amorphous Ta2O5 with 4.7 OH per nm², Mo(C6H6)2 adsorbed, 1.27 nm² cell by r2SCAN+rVV10 (remark: one patch of a glass that a learned potential made; the slab has a lower form) => shortest Mo–H distance between the molecule and the surface (Mo in the molecule, H in the surface) 2.99 Å, net molecular charge in the adsorbed state (Bader partitioning) 0.11 e
bare Si(100) in the p(2×2) buckled-dimer reconstruction, C atom (bonded to H and 2 C, and to Si of the surface) of intact adsorbed RuCp2, adsorbate coverage of 0.85 per nm² by PBEsol ΔSCF on r2SCAN+rVV10 geometries (remark: its lab check passed, but had no case like this; partly dissociated, with a bond stretched by over 18%) => C 1s XPS peak position on a binding-energy scale zeroed at the adsorbate-free surface's vacuum level and calibrated with one measured line 289.28 eV
(101) face of low cristobalite (SiO2) bearing 4.9 F atoms per nm², etch step (*O)3SiF + CH3F(g) → (*O)2SiF2 + *OCH3 (CH3F breaking the Si-O back bond), simulation cell of 1.63 nm² by transition-state theory on rev-vdW-DF2//r2SCAN+rVV10 (remark: r2SCAN+rVV10 missed its lab check on barriers) => log₁₀[r(1 Torr, 25 °C)/s⁻¹] for reaction from the gas phase (r per free site) -36.3, log₁₀[r(1 Torr, 250 °C)/s⁻¹] for reaction from the gas phase (r per free site) -19.6, log₁₀[r(1 Torr, 600 °C)/s⁻¹] for reaction from the gas phase (r per free site) -10.4, common logarithm of the rate coefficient in s⁻¹ for crossing the barrier from the adsorbed state at 25 °C -30.3, common logarithm of the rate coefficient in s⁻¹ for crossing the barrier from the adsorbed state at 250 °C -12.2
gas-phase reaction ScPh3 → ScPh2 + Ph by ωB97M(2)//PBE0-D3(BJ) (remark: not checked against measurements) => bond dissociation energy at 298 K (as an enthalpy) 352.4 kJ/mol
CH2CHCHCH adsorbed on Ru(0001) by RPBE//rev-vdW-DF2 (remark: the same calculation in rev-vdW-DF2 missed its lab check) => formation energy relative to CH4(g) and H2(g) 4.25 eV
clean Mo(110), inhibitor layer of butylphosphonic acid (bound by BuPO3H2 → PC4H10O3* + ½ H2), A = 1.54 nm² per cell by optB88-vdW//r2SCAN+rVV10 (remark: r2SCAN+rVV10 missed its lab check on layers' densities and losses; its electronic state is in doubt) => reaction energy per newly adsorbed molecule as the surface density rises from 5.2 to 5.9 molecules/nm² -0.95 eV, reaction energy per newly adsorbed molecule as the surface density rises from 5.9 to 6.5 molecules/nm² 3.38 eV
substitutional Ti at the Pt site 4.0 Å below the Si-terminated PtSi(011) surface, shortest axis b, longest axis c by RPBE on rescaled rev-vdW-DF2 geometries (remark: the same calculation in rev-vdW-DF2 missed its lab check on pure metals) => substitution energy of Ti for Pt relative to bulk Ti and bulk Pt 0.36 eV
CH3CCH2 surface species on a RuAl(100) slab with aluminum termination by optB88-vdW//rev-vdW-DF2 (remark: the same calculation in rev-vdW-DF2 missed its lab check) => formation energy relative to CH4(g) and H2(g) 2.50 eV
glassy Zr2Al2O7, reaction Zr-O + HF → Zr-F + H-O of one molecule with one Zr-O bond, lowest located in a site search for this bond type by rev-vdW-DF2 on r2SCAN+rVV10 geometries (remark: the same calculation in r2SCAN+rVV10 missed its lab check on reaction energies; a learned potential made the glass; the search is unsure in glasses with a metal) => ΔE_rxn (vs. free molecule + empty glass, negative = favourable) -1.24 eV
tetragonal (P42/nmc) ZrO2 with In on 6.25% of the cation sites and compensating vacancies on 1.56% of the O sites, clamped to the polar phase's (111) plane at +2% biaxial strain, in its own lowest orientation, one quasi-random Zr30In2O63 cell by r2SCAN+rVV10 (remark: not checked against measurements; the tetragonal cell is distorted, and is tetragonal only on average) => pseudocubic short-axis length 5.122 Å, middle pseudocubic lattice parameter 5.123 Å, max(apc, bpc, cpc) 5.246 Å
free pair of neutral neon and mercury atoms, lowest-energy state found, separate α and β spatial orbitals by scalar-relativistic r2SCAN => expectation value of S² at a separation of 2 Å 0.00, expectation value of S² at a separation of 2.2 Å 0.00, expectation value of S² at a separation of 2.4 Å 0.00, expectation value of S² at a separation of 2.6 Å 0.00, expectation value of S² at a separation of 2.8 Å 0.00, expectation value of S² at a separation of 3 Å 0.00
SiHN(C(CH3)(NCH(CH3)2))(CH(CH3)2)* → SiN(C(CH3)(NCH(CH3)2))(CH(CH3)2)* + H* on Si-terminated NiSi2(111) by RPBE//rev-vdW-DF2 (remark: not checked against measurements) => reaction energy for separately adsorbed reactants and products -0.23 eV
initially bare InP(110), after adsorbing 5.4 Cl per nm², removal of one surface atom as PCl3(g), 1.47 nm² cell by r2SCAN+rVV10 (remark: not checked against measurements; a rebuilt layer, which a real surface needn't reach; an upper bound) => removal energy at the easiest site found, with any ligands taken from the surface 3.64 eV
gaseous BH(OMe)2⁺, doublet, cation of: dimethoxyborane by ωB97X-D3(BJ) => ZPE 2.590 eV
PbCdNa2 in F-43m, r2SCAN lattice parameters and atomic positions by r2SCAN + Boltzmann transport with a constant mean free path (remark: not checked against measurements) => transverse orbital magnetoresistance ratio averaged over three axes for field times mean free path of 100 T nm 4.3 %, transverse orbital magnetoresistance ratio averaged over three axes for field times mean free path of 1000 T nm 160 %, three-axis-averaged longitudinal orbital magnetoresistance at Bλ = 100 T·nm 4.2 %, three-axis-averaged longitudinal orbital magnetoresistance at Bλ = 1000 T·nm 99 %
Rh(cyclo[CH2CH2CHCHCH2CHCHCH])Cp adsorbed on Rh(111) by rev-vdW-DF2 (remark: this method missed its lab check; a bond is so stretched that an adsorbate may be little more than its pieces) => formation energy with Rh(s), CH4(g) and H2(g) as reference states 11.35 eV
5-layer stack of WSe2 in AbA BcB CbC BcB CaC stacking, atomic planes listed from the bottom, A/B/C for anions and a/b/c for cations by optB86b-vdW (remark: not checked against measurements) => valence band maximum with respect to the top-surface vacuum level -5.103 eV, conduction band edge Ec relative to the vacuum level on the upper side -4.040 eV
free pair of neutral carbon and silicon atoms, lowest state found, φ defined by V(r) = (Z_1Z_2e²/4πε_0r)φ(r) by scalar-relativistic r2SCAN (remark: not checked against measurements) => screening function φ(1.3 Å) 0.000601, screening function φ(1.4 Å) -0.00225, screening function φ(1.5 Å) -0.00439
amorphous InGaZnO4 quenched at 3 K/ps, In atom (bonded to 5 O; 3.78 Å from the defect) at an O vacancy (charge 0; the missing O was bonded to 2 Ga and 1 Zn; nearest metals Ga at 1.4 Å, Zn at 1.4 Å, Ga at 2.1 Å, Zn at 3.5 Å and Zn at 3.6 Å) by HSE06 on r2SCAN geometries (remark: such values missed their lab check, which had only other elements; a learned potential made the glass; the sign means little, as η is near 1) => QCC C_Q for In-115 -149 MHz
the gas-phase reaction [InPh3]2 → 2 InPh3 by a collision-limit estimate on ωB97M-V//PBE0-D3(BJ) (remark: not checked against measurements) => log10(k∞,max/s⁻¹) at 200 °C 8.4, log10(k∞,max/s⁻¹) at 300 °C 10.4, log10(k∞,max/s⁻¹) at 400 °C 11.8
single K atom on freestanding pristine monolayer 1T-TiS2 by rev-vdW-DF2 on r2SCAN+rVV10 geometries (remark: not checked against measurements) => barrier to cross the sheet from its landing position 5.81 eV
a-In–Ga–Zn–O with cation ratio In:Ga:Zn = 2:1:3, O atom (bonded to 1 Ga and 3 Zn; to 2 Ga and 2 Zn without the defect; 2.61 Å from the defect) at an O vacancy (charge 0; the missing O was bonded to 1 In, 1 Ga and 2 Zn; nearest metals Ga at 1.7 Å, In at 1.9 Å, Zn at 2.0 Å, Zn at 2.6 Å and Ga at 2.8 Å) by HSE06 on r2SCAN geometries (remark: such values missed their lab check; a learned potential made the glass; it may ionize in a larger cell) => ¹⁷O C_Q -1.82 MHz
bond scission in adsorbed AlH3(N(CH3)3) yielding the adsorbates AlH3 and N(CH3)3 on the Ni(111) facet by RPBE//rev-vdW-DF2 (remark: it probably has a faster way to split; no saddle, and the path may rise further; the top lies below the separated reactants or products) => activation energy along the proposed path, from the adsorbed reactant 1.00 eV, energy of the highest point on the proposed path relative to the gas-phase reactant -0.75 eV
the reaction OSiO* → SiO* + O* on Al-terminated θ-CuAl2(001) by harmonic transition-state theory on RPBE//rev-vdW-DF2 (remark: the surface itself rearranges) => log10 of the forward rate coefficient in s⁻¹ at 200 °C 6.9, log10 of the forward rate coefficient in s⁻¹ at 300 °C 8.0, log10 of the forward rate coefficient in s⁻¹ at 400 °C 8.8
polar o-Hf0.5Zr0.5O2 with 6.25% of the cations replaced by Sc and 1.56% of the O sites left vacant as compensation, (001)-oriented film at +1% biaxial strain, single Hf15Zr15Sc2O63 special quasirandom structure by LDA (remark: not checked against measurements) => a-axis lattice constant 5.239 Å, unit-cell parameter b 5.046 Å, unit-cell parameter c 4.991 Å
homogeneous gas reaction in which Rh(CH2CHCH2)(CO)2 and Zn(C2H5)2 swap ligands to yield Rh(C2H5)(CO)2 and Zn(CH2CHCH2)(C2H5) by ωB97X-D3(BJ) => distance between the newly bonded Rh and C atoms in the first product 2.05 Å, first-product Mayer bond order for the newly created Rh–C bond 0.75, Hirshfeld stockholder charge on the first product's rhodium atom 0.14 e, r(Zn–C) for the bond formed in the second product 1.96 Å, second-product Mayer bond order for the newly created Zn–C bond 1.02, Zn Hirshfeld charge (product 2) 0.49 e
corundum (Al2O3), Y substituting for Al (YAl), neutral defects, 1 × 10²⁰ cm⁻³, directionally averaged by HSE06 (partly with r2SCAN force constants) + T-matrix and Boltzmann transport (remark: the same calculation in r2SCAN missed its lab check) => lattice thermal conductivity κL at 300 K in the mass-only approximation for defect scattering 30.8 W/(m K), lattice thermal conductivity at 300 K with defect scattering from force-constant changes only 30.0 W/(m K)
silicon replacing one tantalum atom 0.6 Å below the nitrogen-terminated (10-11) face of ε-phase TaN by BEEF-vdW on rescaled rev-vdW-DF2 geometries (remark: the same calculation in rev-vdW-DF2 missed its lab check on pure metals; reference state: metastable, as a structure with a displaced host atom lies lower) => E_seg (vs. equivalent site 3.7 Å deep, negative when this site is preferred) -3.24 eV
clean Si(001)-2×1, strained by −1.5% in its plane, neutral Ga atom on Si's site, 2.29 nm² cell by RPBE//r2SCAN+rVV10 (remark: r2SCAN+rVV10 missed its lab check; may include the trapping of the dopant's carrier) => energy of the atom in the outermost layer relative to the ninth layer -0.97 eV, ΔE(9→2), negative when favorable -0.34 eV, energy of the atom in the third layer between the dimer rows relative to the ninth layer -0.18 eV, energy change on moving the atom from the ninth to the third layer, beneath a dimer row -0.41 eV, E_seg, 9th → 6th layer (negative if favorable) -0.01 eV
gaseous TiCl3(SMe), name: trichloro(methanethiolato)titanium by binary-encounter-Bethe (BEB) theory on Hartree-Fock orbitals with an ωB97M-V threshold (remark: not checked against measurements; Hartree-Fock's electronic state may differ from DFT's) => Maxwell-averaged electron ionisation rate coefficient ⟨σv⟩ at Te = 2 eV 3.2e-16 m³/s, Maxwell-averaged electron ionisation rate coefficient ⟨σv⟩ at Te = 3 eV 3e-15 m³/s, Maxwell-averaged electron ionisation rate coefficient ⟨σv⟩ at Te = 5 eV 2.2e-14 m³/s, Maxwell-averaged electron ionisation rate coefficient ⟨σv⟩ at Te = 10 eV 1.2e-13 m³/s
regular C-C bond with added F near the interface of SiO2 on the polar faces of 4H-SiC (model 4), 1.1 Å inside 4H-SiC from interface 1, SiO2/4H-SiC on the (0001) Si face by HISS (remark: one site in one model; the passivant doesn't stay bonded at the defect; the defect moves or rebonds away from this site; the same calculation in HSE06 missed its lab check) => thermodynamic transition level ε(+1/-1) relative to the 4H-SiC valence band maximum 1.42 eV
gaseous SnCp2, name: bis(cyclopentadienyl)tin by ωB97M-V//ωB97X-D3(BJ) => C 2p character of the orbital vacated on vertical ionization 98 %, root-mean-square orbital radius r_rms of the electron removed by vertical ionization 2.8 Å